DFT results

* NbS2Br2 (space group C2/m, no. 12): HSE06 with spin-orbit coupling difference between the direct and fundamental band gaps (HSE06+SOC) 0.01 eV, HSE06 band gap reduction due to spin-orbit coupling 0.01 eV
* SbAs3Te6 (space group P21/m, no. 11): HSE06 with spin-orbit coupling difference between the direct and fundamental band gaps (HSE06+SOC) 0.04 eV, HSE06 band gap reduction due to spin-orbit coupling 0.13 eV
* Ga2SiS (space group I-42d, no. 122): HSE06 with spin-orbit coupling difference between the direct and fundamental band gaps (HSE06+SOC) 0.21 eV, HSE06 band gap reduction due to spin-orbit coupling 0.02 eV
* SnPbMg2P4 (space group I-4, no. 82): HSE06 with spin-orbit coupling difference between the direct and fundamental band gaps (HSE06+SOC) 0.00 eV, HSE06 band gap reduction due to spin-orbit coupling 0.01 eV
* Pb3BaTe4 (space group R-3m, no. 166): HSE06 with spin-orbit coupling difference between the direct and fundamental band gaps (HSE06+SOC) 0.00 eV, HSE06 band gap reduction due to spin-orbit coupling 0.90 eV
* orthorhombic copper zinc silicon sulfide: HSE06 with spin-orbit coupling difference between the direct and fundamental band gaps (HSE06+SOC) 0.00 eV, HSE06 band gap reduction due to spin-orbit coupling 0.00 eV
* Ba3ScSb3 (space group P21/c): HSE06 with spin-orbit coupling difference between the direct and fundamental band gaps (HSE06+SOC) 0.04 eV, HSE06 band gap reduction due to spin-orbit coupling 0.04 eV
* AlLaCaO4 (space group I4mm, no. 107): HSE06 with spin-orbit coupling difference between the direct and fundamental band gaps (HSE06+SOC) 0.39 eV, HSE06 band gap reduction due to spin-orbit coupling 0.00 eV
* CdCuAgSiS4 (space group I-4, no. 82): HSE06 with spin-orbit coupling difference between the direct and fundamental band gaps (HSE06+SOC) 0.00 eV, HSE06 band gap reduction due to spin-orbit coupling 0.02 eV
* InSbS3 (space group Pnma): HSE06 with spin-orbit coupling difference between the direct and fundamental band gaps (HSE06+SOC) 0.14 eV, HSE06 band gap reduction due to spin-orbit coupling 0.04 eV
* Pt4BaAs6 (space group C2/c, no. 15): HSE06 with spin-orbit coupling difference between the direct and fundamental band gaps (HSE06+SOC) 0.09 eV, HSE06 band gap reduction due to spin-orbit coupling -0.06 eV
* TiAg2Te3 (space group C2/m, no. 12): HSE06 with spin-orbit coupling difference between the direct and fundamental band gaps (HSE06+SOC) 0.22 eV, HSE06 band gap reduction due to spin-orbit coupling 0.04 eV
* Ba2SiTe4 (space group P21/m): HSE06 with spin-orbit coupling difference between the direct and fundamental band gaps (HSE06+SOC) 0.05 eV, HSE06 band gap reduction due to spin-orbit coupling 0.17 eV
* NbTl2CsS4 (space group I-42m, no. 121): HSE06 with spin-orbit coupling difference between the direct and fundamental band gaps (HSE06+SOC) 0.07 eV, HSE06 band gap reduction due to spin-orbit coupling 0.20 eV
* chalcopyrite silver gallium selenide: HSE06 with spin-orbit coupling difference between the direct and fundamental band gaps (HSE06+SOC) 0.00 eV, HSE06 band gap reduction due to spin-orbit coupling 0.06 eV
* TiGeTe4 (space group Cmc21, no. 36): HSE06 with spin-orbit coupling difference between the direct and fundamental band gaps (HSE06+SOC) 0.08 eV, HSE06 band gap reduction due to spin-orbit coupling 0.12 eV
* Cu2CdGeTe2Se2 (space group C2): HSE06 with spin-orbit coupling difference between the direct and fundamental band gaps (HSE06+SOC) 0.00 eV, HSE06 band gap reduction due to spin-orbit coupling 0.13 eV
* Bi4Te3S3 (space group R-3m, no. 166): HSE06 with spin-orbit coupling difference between the direct and fundamental band gaps (HSE06+SOC) 0.00 eV, HSE06 band gap reduction due to spin-orbit coupling 0.78 eV
* GaSiO3 (space group P43212): HSE06 with spin-orbit coupling difference between the direct and fundamental band gaps (HSE06+SOC) 0.45 eV, HSE06 band gap reduction due to spin-orbit coupling 0.00 eV
* CsTl2BS3 (space group P21/m): HSE06 with spin-orbit coupling difference between the direct and fundamental band gaps (HSE06+SOC) 0.02 eV, HSE06 band gap reduction due to spin-orbit coupling 0.22 eV
* InYSe2 (space group R-3m, no. 166): HSE06 with spin-orbit coupling difference between the direct and fundamental band gaps (HSE06+SOC) 0.88 eV, HSE06 band gap reduction due to spin-orbit coupling 0.02 eV
* AuBiO2 (space group C2/c, no. 15): HSE06 with spin-orbit coupling difference between the direct and fundamental band gaps (HSE06+SOC) 0.30 eV, HSE06 band gap reduction due to spin-orbit coupling 0.27 eV
* ZrSi2O6 (space group C2/c, no. 15): HSE06 with spin-orbit coupling difference between the direct and fundamental band gaps (HSE06+SOC) 0.09 eV, HSE06 band gap reduction due to spin-orbit coupling 0.00 eV
* SnIn2ZnP4 (space group I-42m, no. 121): HSE06 with spin-orbit coupling difference between the direct and fundamental band gaps (HSE06+SOC) 0.00 eV, HSE06 band gap reduction due to spin-orbit coupling 0.03 eV
* Hg2Cd2ZnSe5 (space group I-4m2): HSE06 with spin-orbit coupling difference between the direct and fundamental band gaps (HSE06+SOC) 0.00 eV, HSE06 band gap reduction due to spin-orbit coupling 0.12 eV
* titanium disulfide (space group R-3m, no. 166): HSE06 with spin-orbit coupling difference between the direct and fundamental band gaps (HSE06+SOC) 0.50 eV, HSE06 band gap reduction due to spin-orbit coupling 0.04 eV
* MoMg3O6 (space group R-3, no. 148): HSE06 with spin-orbit coupling difference between the direct and fundamental band gaps (HSE06+SOC) 0.12 eV, HSE06 band gap reduction due to spin-orbit coupling 0.01 eV
* InLuO3 (space group Ibca, no. 73): HSE06 with spin-orbit coupling difference between the direct and fundamental band gaps (HSE06+SOC) 0.00 eV, HSE06 band gap reduction due to spin-orbit coupling 0.00 eV
* Al2Zn5S8 (space group I-4m2, no. 119): HSE06 with spin-orbit coupling difference between the direct and fundamental band gaps (HSE06+SOC) 0.00 eV, HSE06 band gap reduction due to spin-orbit coupling 0.02 eV
* ditellurium pentoxide (space group P21, no. 4): HSE06 with spin-orbit coupling difference between the direct and fundamental band gaps (HSE06+SOC) 0.20 eV, HSE06 band gap reduction due to spin-orbit coupling 0.01 eV
* Ba2GeAs2 (space group P21/c, no. 14): HSE06 with spin-orbit coupling difference between the direct and fundamental band gaps (HSE06+SOC) 0.26 eV, HSE06 band gap reduction due to spin-orbit coupling 0.01 eV
* CaGe4O9 (space group C2, no. 5): HSE06 with spin-orbit coupling difference between the direct and fundamental band gaps (HSE06+SOC) 0.00 eV, HSE06 band gap reduction due to spin-orbit coupling 0.00 eV